DFT results

GaP, phosphorus vacancy, charge +2, spin 1/2, about C3v symmetry, nucleus: P with 4 Ga at 2.35 to 2.37 Å, 5.77 Å from the atom with the most spin, mean of 6 alike | HSE06 (remark: this charge is never the stable one; the isotropic part lacks core polarization) | A_iso(³¹P): 13.4 MHz | b(³¹P) (A∥ = a + 2b): 1.13 MHz
InP, indium vacancy, charge -1, spin 1, about C2v symmetry, nucleus: P with 3 In at 2.52 to 2.53 Å, 3.99 Å from the atom with the most spin, mean of 2 alike | PBEsol on HSE06 geometries (remark: a lower, rearranged state exists; the ground state is unsure; the isotropic part lacks core polarization; in a test radical the isotropic part was over 25% off the all-electron value) | A_iso(³¹P): 63.2 MHz | b(³¹P) (A∥ = a + 2b): 9.78 MHz
beta-Si3N4, oxygen–phosphorus complex (O_N–P_Si), charge -1, spin 1/2, on the N site with 3 Si at a mean 1.73 Å, about C1 symmetry, nucleus: P with 2 N at 1.74 to 1.76 Å, part of the defect and with the most spin | HSE06 (remark: this charge is never the stable one; the isotropic part lacks core polarization) | A_iso(³¹P): 327 MHz | b(³¹P) (A∥ = a + 2b): 263 MHz
AlN, substitutional phosphorus impurity at the nitrogen site, charge +3, spin 1/2, about C1 symmetry, nucleus: P with 1 N at 1.78 Å and 4 Al at 2.22 to 2.51 Å, part of the defect and with the most spin | r2SCAN on HSE06 geometries (remark: a lower, rearranged state exists; the isotropic part lacks core polarization) | A_iso(³¹P): 172 MHz | b(³¹P) (A∥ = a + 2b): 205 MHz
InGaZnO4 [P2/m], P on O's site, Ga and Zn ordered in rows, charge +2, spin 1/2, on the O site with 2 Ga and 2 Zn at a mean 2.03 Å, about C1 symmetry, nucleus: P with 1 O at 1.61 Å, 1 Zn at 2.30 Å and 2 Ga at 2.32 Å, part of the defect and with the most spin | r2SCAN on HSE06 geometries (remark: this charge is never the stable one; the isotropic part lacks core polarization) | A_iso(³¹P): 194 MHz | b(³¹P) (A∥ = a + 2b): 198 MHz
hafnon (HfSiO4), substitutional phosphorus impurity at the silicon site, charge 0, spin 1/2, about C2 symmetry, nucleus: P with 4 O at 1.60 to 1.68 Å, part of the defect and with the most spin | PBEsol on HSE06 geometries (remark: this charge is never the stable one; the isotropic part lacks core polarization; in a test radical the isotropic part was over 25% off the all-electron value) | A_iso(³¹P): 2757 MHz | b(³¹P) (A∥ = a + 2b): 111 MHz
monoclinic HfO2 [No. 14], substitutional phosphorus impurity at the oxygen site, charge +2, spin 1/2, on the O site with 3 Hf at a mean 2.08 Å, about C1 symmetry, nucleus: P with 1 O at 1.69 Å and 3 Hf at 2.50 to 2.82 Å, part of the defect and with the most spin | r2SCAN on HSE06 geometries (remark: this charge is never the stable one; the isotropic part lacks core polarization) | A_iso(³¹P): 337 MHz | b(³¹P) (A∥ = a + 2b): 224 MHz
GaN, phosphorus–fluorine complex (P_N–F_i), charge 0, spin 1/2, about Cs symmetry, nucleus: P with 1 F at 2.07 Å and 4 Ga at 2.25 to 2.35 Å, part of the defect and with the most spin | DD-PBE0 on HSE06 geometries (remark: this charge is never the stable one; the isotropic part lacks core polarization) | A_iso(³¹P): 180 MHz | b(³¹P) (A∥ = a + 2b): 166 MHz
zinc-blende Si0.5Ge0.5, phosphorus–vacancy complex (P_Si–V_Si), an ordered alloy, charge 0, spin 1/2, about C1 symmetry, nucleus: P with 4 Ge at 2.38 to 2.44 Å, part of the defect, 4.58 Å from the atom with the most spin | PBEsol on HSE06 geometries (remark: the ground state is unsure; the isotropic part lacks core polarization; in a test radical the isotropic part was over 25% off the all-electron value) | A_iso(³¹P): 7.79 MHz | b(³¹P) (A∥ = a + 2b): 1.37 MHz
quartz (SiO2) [No. 154], arsenic–phosphorus complex (As_Si–P_Si), charge -1, spin 1/2, about C1 symmetry, nucleus: P with 4 O at 1.45 to 1.57 Å, part of the defect, 3.87 Å from the atom with the most spin | r2SCAN on HSE06 geometries (remark: this charge is never the stable one; the isotropic part lacks core polarization) | A_iso(³¹P): 26.9 MHz | b(³¹P) (A∥ = a + 2b): 2.63 MHz
MgO, substitutional phosphorus impurity at the oxygen site, charge +1, spin 1, about D3d symmetry, nucleus: P with 6 Mg at 2.35 Å, part of the defect and with the most spin | DD-PBE0 on HSE06 geometries (remark: the isotropic part lacks core polarization) | A_iso(³¹P): -12.9 MHz | b(³¹P) (A∥ = a + 2b): -136 MHz
4H-SiC, phosphorus–vacancy complex (P_Si–V_Si), 4H polytype, charge 0, spin 3/2, on the hexagonal site of Si and the quasi-cubic site of Si, about Cs symmetry, nucleus: P with 4 C at 1.75 to 1.84 Å, part of the defect, 4.91 Å from the atom with the most spin | DD-PBE0 on HSE06 geometries (remark: the isotropic part lacks core polarization) | A_iso(³¹P): -13.1 MHz | b(³¹P) (A∥ = a + 2b): -0.33 MHz
Si2N2O [Cmc21], P on Si's site next to interstitial H, charge -1, spin 1/2, about C1 symmetry, nucleus: P with 1 O at 1.63 Å and 1 N at 1.76 Å, part of the defect and with the most spin | HSE06 (remark: this charge is never the stable one; the isotropic part lacks core polarization) | A_iso(³¹P): 247 MHz | b(³¹P) (A∥ = a + 2b): 309 MHz
alpha-Al2O3 [No. 167], substitutional phosphorus impurity at the aluminum site, charge -1, spin 1/2, about C3 symmetry, nucleus: P with 3 O at 1.88 to 1.90 Å, part of the defect and with the most spin | DD-PBE0 on HSE06 geometries (remark: the isotropic part lacks core polarization) | A_iso(³¹P): -254 MHz | b(³¹P) (A∥ = a + 2b): 341 MHz